| Formula | Space group | Theory | Result | lab value |
|---|---|---|---|---|
| Ba2AgPS | P63/mmc | BEEF-vdW | magnetization M 0.00 μB/atom | - |
| TaO(PO₄) | P4/n, no. 85 | G0W0 from r²SCAN (with r²SCAN's spin-orbit coupling added) | calculated minimum direct band gap (G0W0+SOC) 6.82 eV; calculated energy of the minimum direct gap above E_g in G₀W₀ with SO coupling 0.49 eV | - |
| CaMg₄Rh₆Sb₆ | Im3̄m, no. 229 | r²SCAN | ρ 7.25 g/cm³; cohesion energy 3.83 eV atom⁻¹; total DOS at the Fermi energy 0.366 per eV per atom | - |
| HgTe₂O₅ | P2₁, no. 4 | r²SCAN+rVV10 | ρ 7.10 g/cm³; energy above the lowest-energy combination of other phases 78 meV atom⁻¹; cohesion energy 3.40 eV atom⁻¹ | - |
| A15 Nb₃Si | - | GGA-PBEsol | intrinsic coherence length ξ_0 6 nm; product λ⟨ω²⟩ of EPC constant and mean square phonon frequency 589 meV²; superconducting gap anisotropy on the Fermi surface 48 %; London magnetic penetration depth of the defect-free crystal 76 nm; ω_ln 18.0 meV | - |
| Ba₂CaCl₆ | P6̄2m, no. 189 | HSE | calculated E_gap 5.38 eV | - |
| ordered Ba₀.₅Sr₀.₅Pt | Pmma, no. 51 | GGA-PBEsol | e-ph-limited resistivity at room temperature, minimised over current direction 23.49 μΩ cm; ρ_max/ρ_min over crystal directions 2.33; phonon-limited electrical resistivity at 77 K from the Ziman formula 7.49 μΩ cm; temperature coefficient of the phonon-limited resistivity at room temperature 0.34 % per K; Drude transport lifetime τ_tr at room temperature 24.9 fs; unscreened plasma energy ħω_p calculated with the PBEsol functional 2.42 eV | - |
| Hg2NbOF5 | P1 | HSE | calculated smallest direct gap 4.18 eV | - |
| Nb3HTe2 | Imm2 | r²SCAN+rVV10 | current spin polarisation (positive for majority spin) 0.0 %; √⟨v_F²⟩ 3.99 10⁵ m/s; minimum plasma energy ħω_p over all directions 1.42 eV; resistivity–mean free path product 20.1 10⁻¹⁶ Ω m²; best-axis ρλ product 14.1 10⁻¹⁶ Ω m²; ρ_0λ along the worst transport axis 73.9 10⁻¹⁶ Ω m² | - |
| Zr₃Ru₃As₂P | P6̄2m, no. 189 | r²SCAN | ρ 8.74 g/cm³; energy above the lowest-energy combination of other phases 2 meV atom⁻¹; cohesion energy 6.05 eV atom⁻¹; total DOS at the Fermi energy 0.68 per eV per atom | - |
| CaPt₄Si₄ | I4/m, no. 87 | GGA-PBE | magnetization M 0.00 μB/atom | - |
| ZrBrClF | P21/m | r²SCAN, for the best-conducting or the mean polarisation | photon energy for an interband contribution of 1 to the imaginary permittivity (light polarized along the best-conducting direction or polarization-averaged) 0.37 eV; lowest plasmon energy for the most conductive or the average polarisation 2.50 eV | - |
| CaSiO₃-walstromite | - | r²SCAN, of the electrons alone, at long wavelengths | optical refractive index 1.673; birefringence magnitude 0.031 | refractive index = 1.632 (wollastonite, at 589 nm, single listed value), size of the birefringence = 0.014 (wollastonite, at 589 nm, gamma minus alpha) |
| Bi₂TeSe₂ | R3m, no. 160 | HSE06+D3 | E_f -0.38 eV atom⁻¹ | Bi2TeSe2 (R-3m): formation enthalpy = -128 kJ/mol |
| Cs₂LuF₅ | Amm2, no. 38 | r²SCAN | E_f -3.63 eV atom⁻¹ | - |
| La₂O₂(C₄O₄) | C2/m, no. 12 | PBEsol, harmonic | lowest zone-centre optic phonon wavenumber calculated with PBEsol (negative when imaginary) 59 1/cm; ω_max(Γ) (PBEsol, no NAC) 1811 1/cm; lowest cell-doubling zone-boundary phonon frequency from PBEsol (imaginary frequencies given as negative) 25 1/cm; largest imaginary phonon frequency from PBEsol (shown as negative, 0 if none) 0 1/cm; maximum phonon frequency (PBEsol) 1816 1/cm; mean vibrational frequency calculated with the PBEsol functional 535 1/cm | - |